Simulation summary

Crystal	Space group	System	Functional	Remark	Total magnetic moment per atom [μB per atom]
CsRbNiCl5	Imm2	-	mBJ	-	0.12
FeCo2Ni2	R-3m	(10-11) surface, 4.2 Å film	DFT-PBEsol	-	1.53
SrFeCoSi2	-	(100) film, t ≈ 12 Å, outermost Sr atoms replaced with Ba	DFT-PBEsol	-	0.15
tetragonal RuRh2Co	P4/mmm, tetragonal	(110) slab, t_film = 5.6 Å	DFT (LDA)	-	0.34
tetragonal Mn3Co5Ni2	P4/mmm, tetragonal	(110) slab, t_film = 3.4 Å	DFT-HSE06	not the ground state	2.35
tetragonal Mn2AlSi	I4/mmm, tetragonal	(100) slab, t_film = 7.5 Å	r2SCAN+rVV10	-	1.50
cubic VRuCoGa	F-43m, cubic	(110) slab, t_film = 4.1 Å	DFT (LDA)	-	0.00
cubic Rb2ReCl6	Fm-3m, cubic	(111) slab, t_film = 23.0 Å	r2SCAN+D3(BJ)	not the ground state	0.33
monoclinic MnPtSe4	P2/m, monoclinic	-	r2SCAN+rVV10	-	0.51
tetragonal U2RhC2	I4/mmm, tetragonal	(001) slab, t_film = 12.3 Å	optB86b-vdW	-	0.39
RhWO5	Pmma	-	AM05	-	0.04
cubic MnAl	Pm-3m, cubic	(110) slab, t_film = 6.2 Å	HSE12s	-	2.00
tetragonal TiPd4Ni3Ge4	P-42m, tetragonal	-	DFT-PBEsol	-	0.01
Co2PdSi2	P4/mbm	(100) surface, 6.6 Å film	DFT-HSE06	-	0.53
Mn2Ag2AsS6	C2/m	(110) surface, 10.1 Å film	DFT-r2SCAN	not the ground state	0.63
tetragonal V3Fe2	P4/mmm, tetragonal	(110) slab, t_film = 8.1 Å	DFT-r2SCAN	doubtful	0.15
MnSeTe	P3m1	sheet, 2 layers	DFT (LDA)	-	0.78
HfTa2Mn3	P4/mmm	(110) surface, 6.5 Å film	r2SCAN+rVV10	-	0.80
Hf2VTe6	C2/m	sheet, 1 layer	DFT-r2SCAN	-	0.20
tetragonal VOF	P41212, tetragonal	(001) slab, t_film = 4.6 Å	HSE12	-	0.67
tetragonal Co3Ga	I4/mmm, tetragonal	(100) slab, t_film = 3.6 Å	DFT-r2SCAN	-	1.33
CoNi5Cu10	Cmmm	-	DFT-PBEsol	-	0.15
cubic VMnAl2	F-43m, cubic	(110) slab, t_film = 12.4 Å	DFT-PBEsol	-	0.14
monoclinic Ir4YBiO12	C2/m, monoclinic	-	DFT-HSE06	doubtful: the cell isn't fully relaxed	0.33